Simulation summary

According to HSE06, monoclinic IrSeSn (space group P21/c) has a calculated VBM–CBM gap of 0.93 eV. At the HSE06 level, orthorhombic CaH48Mn8Na7Sr8 (space group F222) shows a calculated VBM–CBM gap of 0.92 eV. At the DD-RSH-CAM with spin-orbit coupling level, B1 magnesium selenide shows a calculated VBM–CBM gap of 2.95 eV. In experiments on MgSe (zinc blende, F-43m), the band gap is 4.05 eV (300 K). According to r2SCAN0, triclinic Hf7MoO16 (space group P1) has a calculated VBM–CBM gap of 4.33 eV. At the HSE06 level, orthorhombic lithium thiocyanate (space group Pnma) shows a calculated VBM–CBM gap of 4.82 eV. According to PBE0, monoclinic MnO32Si7Zr8 (space group C2) has a calculated VBM–CBM gap of 3.78 eV. At the HSE06 level, cubic copper vanadium selenide (space group P-43m) shows a calculated VBM–CBM gap of 1.73 eV. At the r2SCAN level, cubic BrK3O (space group Pm-3m) shows a calculated VBM–CBM gap of 1.36 eV. According to r2SCAN+rVV10, orthorhombic BaGa2Sb2 (space group Pnma) has a calculated VBM–CBM gap of 0.24 eV. When it is measured, the band gap is 0.35 eV (orthorhombic, approximate). At the PBEsol level, Ti6IrGa (space group Pm-3) shows a calculated VBM–CBM gap of 0.00 eV. According to r2SCANh, tetragonal AgNSc3 (space group I4/mcm) has a calculated VBM–CBM gap of 0.00 eV. At the HSE06 level, orthorhombic GeHfTe3 (space group Pnma) shows a calculated VBM–CBM gap of 0.54 eV. At the HSE06 level, monoclinic K3SiTe3 (space group C2/m) shows a calculated VBM–CBM gap of 2.62 eV. At the PBE0 level, monoclinic BaF8La2 (space group C2/m) shows a calculated VBM–CBM gap of 9.90 eV. According to DD-r2SCANH with spin-orbit coupling, BaPb3O4 (space group P-62c) has a calculated VBM–CBM gap of 3.44 eV. At the HSE06 level, In7RhAs8S32 (space group I-4) shows a calculated VBM–CBM gap of 1.67 eV. According to HSE06, BaLaAuS3 (space group Cmcm) has a calculated VBM–CBM gap of 2.55 eV. At the HSE06 level, monoclinic La2O6SnZn (space group P21/c) shows a calculated VBM–CBM gap of 4.69 eV. At the r2SCANh level, orthorhombic As2Cs2Pd (space group Cmcm) shows a calculated VBM–CBM gap of 1.54 eV. At the r2SCAN level, orthorhombic HfNZr (space group Pmn21) shows a calculated VBM–CBM gap of 0.00 eV. According to HSE06, stannite-type Cu2HgSe4Sn has a calculated VBM–CBM gap of 0.32 eV. In experiments on it, the band gap is 0.17 eV (stannite, 300 K, direct). At the DD-r2SCANH with spin-orbit coupling level, zinc-blende cadmium selenide shows a calculated VBM–CBM gap of 1.75 eV. Measurements on CdSe (F-43m) find a band gap of 1.7 eV (sphalerite, 300 K, direct). At the HSE06 level, tetragonal CsPZn (space group P4/nmm) shows a calculated VBM–CBM gap of 0.83 eV. At the HSE06 level, tetragonal CaMn2P2 (space group I4/mmm) shows a calculated VBM–CBM gap of 0.77 eV.